- Sn-substituted perovskite BaTiO$_3$ (2 Sn on Ti sites per 8 formula units), one quasi-random cell, stress-free, space group Cm, pseudocubic axes a ≤ b ≤ c: r²SCAN+rVV10 (remark: not checked against measurements) a-axis lattice constant 4.019 Å, lattice parameter b 4.019 Å, length of lattice vector c 4.076 Å, V/Z 65.85 Å3, ⟨B–X–B⟩ angle (B = octahedral cation, X = bridging anion) 173.8 °, maximum absolute deviation of the lattice angles α, β, γ from 90° 0.1 °
- [Fe(CH$_2$N$_5$)(H$_2$O)$_5$]⁺ in aqueous solution, octahedral, quintet, ligand bound by 1 ring N; ligand, in any protonation state: 5-aminotetrazolate: ωB97M-V/SMD//B3LYP-D4 with no outer waters Fe charge in Knizia's intrinsic atomic orbital scheme 1.42 e, intrinsic atomic orbital charge on the 5-aminotetrazolate ligand -0.79 e, average net charge per water ligand from IAO population analysis 0.07 e, most positive H atomic charge (IAO) 0.436 e, spin population ρ$_s$(Fe) 3.79
- two-atom system of uncharged As and Tc in free space, lowest electronic state found, head-on collision, by centre-of-mass energy: scalar-relativistic MP2 (remark: not checked against measurements) distance of closest approach r$_0$ at E = 3000 eV 0.4501 Å
- α-quartz SiO2 [P3221], Ce on Si's site, in the growth that favours it most, with chemical potentials relative to the elements of -6.16 eV for Ce and -4.05 eV for Si: r²SCAN with HSE06 band edges (remark: not converged with the cell's size; not checked against measurements) formation energy in the +1 charge state with the Fermi level at the valence band maximum 1.76 eV, formation energy in the 0 charge state with the Fermi level at the valence band maximum 2.67 eV, formation energy in the -1 charge state with the Fermi level at the valence band maximum 7.82 eV, formation energy in the -2 charge state with the Fermi level at the valence band maximum 16.26 eV, formation energy ΔE$_f$ with the Fermi level at the center of the bandgap 2.67 eV
- Cu(111) (clean surface), ordered monolayer of the thiol C6H5F9S (R-SH → RS* + ½ H2, R = 1H,1H,2H,2H-perfluorohexyl): rev-vdW-DF2 (remark: this kind of calculation missed its lab check; without the metal adatoms that real thiolates bind) energetically most favorable coverage on a per-molecule basis (out of 2.6, 3.04 and 3.64) 3.04 molecules/nm²
- w-GaN:Yb with Yb at 8.33% of cation sites, stress-free, one quasi-random Ga44Yb4N48 cell, uniform polarization reversal through the layered hexagonal structure: DFT (LDA) (remark: the same calculation in r2SCAN+rVV10 missed its lab check; real films switch at far lower fields) ideal coercive field from the steepest point of the switching energy profile, forward 36.0 MV/cm, intrinsic coercive field from max. dE/dP along the path, backward switching 35.9 MV/cm
- RP-structured Sr$_5$Ti$_4$O$_{13}$, (001) film at -2% biaxial strain, space group Ccce: DFT (LDA) (remark: not checked against measurements) computed VBM–CBM gap 2.09 eV
- the gas-phase dissociative ionization e⁻ + SiH(OMe) → SiH⁺ + OCH3 + 2 e⁻: CCSD(T)//ωB97X-D3(BJ) (remark: not checked against measurements) 0 K thermochemical threshold energy 12.60 eV
- bare (110) face of tungsten, reaction Hf(NEtMe)4 → C12H31HfN4* + H* (by C-H scission; Hf(NEtMe)4 = tetrakis(ethylmethylamido)hafnium) at a full inhibitor layer of ethanol (bound by EtOH → C2H5O* + ½ H2; 6.7 per nm²), less one molecule per cell,, 1.48 nm² cell, gas at 10 Pa: transition-state theory on rev-vdW-DF2//r²SCAN+rVV10 (remark: not checked against measurements; assumes that the H is carried off; the reference layer relaxed to a lower form; with estimated vibrations) log10 of net reaction events per site per second at 150 °C, disregarding competing reactions -20.4, log10 of net reaction events per site per second at 250 °C, disregarding competing reactions -17.9, log10 of net reaction events per site per second at 350 °C, disregarding competing reactions -16.2
- ZrO2 [Pca21], interstitial Ta: DD-RSH-CAM (remark: this charge state isn't settled) d$_{NN}$(Ta–O) at q = +5 1.89 Å, d$_{NN}$(Ta–O) at q = +4 1.92 Å, d$_{NN}$(Ta–O) at q = +1 2.09 Å
- gas-phase dissociation Mo(PhEt)(CO)2⁺ → Mo(PhEt)(CO)⁺ + CO, PhEt: ethylbenzene: ωB97M-V//ωB97X-D3(BJ) (remark: not checked against measurements; far from the other functionals) ΔE of dissociation at 0 K 1.53 eV
- adsorbed RuO$_4$ on the aluminum-terminated (100) surface of RuAl already bearing 2.8 CH$_3$ per square nanometer, 1.07 nm² cell: rev-vdW-DF2 (remark: the surface itself rearranges) net Bader charge of the adsorbate -5.30 e, adsorption-induced work function change 0.16 eV, ω$_{max}$ of the adsorbate (harmonic) 561 cm⁻¹
- elementary step AlH(CH$_3$)$_2$Br* + * → AlH(CH$_3$)Br* + CH$_3$* on Al-terminated Al$_3$Ta(110): harmonic transition-state theory on rev-vdW-DF2 (remark: this method missed its lab check on barriers; the barrier may be too low, as DFT didn't follow the whole path) log10 k$_f$(200 °C) in s⁻¹ 6.1, log10 k$_f$(300 °C) in s⁻¹ 7.0, log10 k$_f$(400 °C) in s⁻¹ 7.6, log10 of the backward rate constant in site⁻¹ s⁻¹ at 300 °C and unit coverages 3.6
- substitutional nitrogen impurity (N_O) in an amorphous oxide of In and Zn in the atomic ratio 1:3, at an O site originally bonded to Zn at 1.99 Å, Zn at 2.02 Å, In at 2.13 Å, In at 2.30 Å: DFT-r2SCAN (remark: a learned potential made the glass; not checked against measurements, and a related check on crystals missed; one site in one model) ε(-/+) − E$_v$ 0.05 eV
- rutile-structured TiO$_2$, (110) film clamped to the lattice of WO2, space group Imma, the ideal rutile cell's axes a ≤ b: DFT (LDA) (remark: not checked against measurements) a-axis lattice constant 4.729 Å, lattice parameter b 4.729 Å, length of lattice vector c 2.755 Å, V/Z 30.75 Å3, maximum absolute deviation of the lattice angles α, β, γ from 90° 3.2 °
- interstitial Ru atom in fluorinated silicate glass (SiOF) containing 7% F, charge +1, mean over cells: DD-PBE0 on r²SCAN geometries (remark: not checked against measurements; the glass is a bond-switching model) overall barrier to travel 10 Å from the most stable position 0.49 eV
- wurtzite GaN co-doped with Li (4.17% of cation sites) and Nb (4.17% of cation sites), stress-free, one quasi-random Ga44Li2Nb2N48 cell, single domain: DFT-HSE06 (remark: the same calculation in r2SCAN+rVV10 missed its lab check) piezoelectric coefficient d$_{33}$ 3.1 pm/V, piezoelectric coefficient d$_{31}$ -1.5 pm/V, piezoelectric coefficient d$_{15}$ -2.8 pm/V, clamped-film piezoelectric coefficient d33,f along c 2.36 pm/V
- Ga$_2$O$_3$ with an amorphous structure, O atom (neighbours Ga at 1.87 Å (which has 4 O), Ga at 1.90 Å (4 O), Ga at 1.92 Å (4 O); 2.81 Å from the defect) at an O vacancy (charge 0; the missing O was bonded to 3 Ga; nearest metals Ga at 1.5 Å, Ga at 1.6 Å, Ga at 2.2 Å, Ga at 3.4 Å and Ga at 3.5 Å): LAK with a full core hole on r²SCAN geometries (remark: such values missed their lab check; a learned potential made the glass) oxygen K-edge absorption threshold shift ΔE relative to the same atom in the absence of the defect 0.14 eV, O K-edge NEXAFS centroid shift referenced to the same atom without the defect -0.01 eV
- F-43m GaAs host with silicon incorporated at 3.7% of the gallium lattice positions (8.1×10²⁰ cm⁻³), periodic array of neutral dopants, at the undoped r2SCAN lattice, no spin-orbit coupling: HSE06 on r²SCAN geometries (remark: not checked against measurements) n/N$_D$ 1, computed host E$_g$ without dopants 1.318 eV
- H-terminated Si(001)-(2×1) except at the reaction site, reaction SiHCl3(g) → SiHCl2* + Cl* (dissociative adsorption) at the two atoms of one dimer (bare Ge and bare Ge), 2.36 nm² cell: rev-vdW-DF2//r²SCAN+rVV10 (remark: r2SCAN+rVV10 missed its lab check on barriers) activation barrier relative to the adsorbed state 0.41 eV, apparent barrier referenced to separated reactants 0.02 eV, reverse barrier 1.50 eV, overall barrier height, largest energy difference between any state and a later, higher one 0.41 eV
- gas-phase reaction TeH(NEt2) → Te + HNEt2: transition-state theory on PBE0-D3(BJ) (remark: not checked against measurements; the products need a change of spin) log10(k∞/s⁻¹) at 200 °C -1.2, log10(k∞/s⁻¹) at 300 °C 1.3, log10(k∞/s⁻¹) at 400 °C 3.0
- Langmuir–Hinshelwood step SiBr* + H* → HBr* + Si* on Si-terminated NbSi$_2$(10$\bar{1}$2): r²SCAN+rVV10//rev-vdW-DF2 (remark: not checked against measurements) Δ$_r$E for separately adsorbed species 1.77 eV
- two-atom system of uncharged Be and Ti in free space, lowest electronic state found, relative to the separate atoms: scalar-relativistic MP2 (remark: not checked against measurements) E$_{int}$ at R = 0.07 Å 11169.1 eV, E$_{int}$ at R = 0.1 Å 6603.3 eV, E$_{int}$ at R = 0.125 Å 4652.3 eV, E$_{int}$ at R = 0.15 Å 3450.2 eV, E$_{int}$ at R = 0.2 Å 2072.3 eV, E$_{int}$ at R = 0.25 Å 1321.5 eV
- Ge [Fd-3m], perfect screw dislocation, Burgers vector 1/2⟨110⟩, line along ⟨110⟩, core structure: glide set, reconstructed with a double period, dipole array with cores 20 Å apart: dielectric-dependent r²SCAN hybrid on r²SCAN geometries (remark: not checked against measurements; an electronic state is unsure) dislocation line energy (core + elastic) 0.827 eV/Å
- HfO$_2$ [Pca2$_1$], interstitial Ta: DD-RSH-CAM (remark: a lower state may be missing; spin-orbit coupling matters here, and is left out; less sure for a partly filled d or f shell; this method missed its lab check) ε(3+/4+) − E$_v$ 3.89 eV, E$_c$ − ε(3+/4+) 3.22 eV, ε(-/+) − E$_v$ 5.85 eV, E$_c$ − ε(-/+) 1.26 eV
- gaseous TaCl, name: tantalum monochloride: r²SCAN-D4//ωB97X-D3(BJ) (remark: a ground state's spin is unsure) ΔE$_{elec}$ (quintet − triplet) -0.22 eV
- surface reaction H$_2$O(ads) + Br(ads) → HBr(ads) + OH(ads) on Mo(110) bearing 6.2 preadsorbed Br per nm², 1.12 nm² cell: r²SCAN+rVV10//rev-vdW-DF2 (remark: the same calculation in rev-vdW-DF2 missed its lab check on clean surfaces' barriers; the barrier may be too high, as the path starts above the reactants' lowest state; the saddle is mainly another motion than the bond's breaking) activation energy relative to the separately adsorbed reactants 1.68 eV, activation energy of the reverse reaction from the separately adsorbed products 0.53 eV, transition-state energy relative to that on the clean surface, both referenced to the gas phase 0.62 eV
- amorphous In-Ga-Zn-O (In:Ga:Zn = 4:2:3), Zn atom (bonded to 4 O; 3.42 Å from the defect) at interstitial H (charge -1; as H on metal; nearest metals In at 1.8 Å, Zn at 2.3 Å, In at 2.8 Å, Zn at 3.0 Å and Zn at 3.1 Å): HSE06 on r²SCAN geometries (remark: such values missed their lab check; a learned potential made the glass; usually not the lowest form at this charge) zinc-67 quadrupolar coupling C_Q 28.2 MHz
- low-density a-InGaZnO$_4$ (ρ = 5.53 g/cm³), O atom (bonded to 1 In, 1 Ga and 1 Zn at 1.80 to 2.17 Å), defect-free, quenched sample 4: DFT-r2SCAN (remark: such values missed their lab check; a learned potential made the glass) ¹⁷O C_Q 4.75 MHz, electric field gradient asymmetry parameter 0.69
- gaseous MnCp(CO)2(SMe2): PBE0-D3(BJ) shortest Mn-C distance, centre to ligand 1.762 Å, d$_{max}$(Mn-C), center to ligand 2.147 Å, Mn-S bond distance, center to ligand 2.244 Å, IAO charge on the central Mn 0.50 e, Bader charge of the central Mn atom 0.90 e
- a 3-atom Ru cluster on bare MgO(100), lowest heaped or upright form: r²SCAN+rVV10 closest Ru···Ru contact within the cluster 2.34 Å, distance to the nearest surface O atom 2.15 Å, net Bader charge of the cluster -0.28 e, Hirshfeld net spin population N↑ − N↓ of the cluster 7.6 μ_B, cluster adhesion energy referenced to the unrelaxed gas-phase cluster in its supported shape (positive means bound) 2.90 eV
- F on O's site in amorphous In-Ga-Zn oxide (In:Ga:Zn = 3:2:1), at an O site originally bonded to In at 2.08 Å, In at 2.13 Å, In at 2.27 Å: DFT-r2SCAN (remark: a learned potential made the glass; not checked against measurements; one site in one model; in a larger cell the conduction band may take its electrons) E$_c$ − ε(-/+) -0.63 eV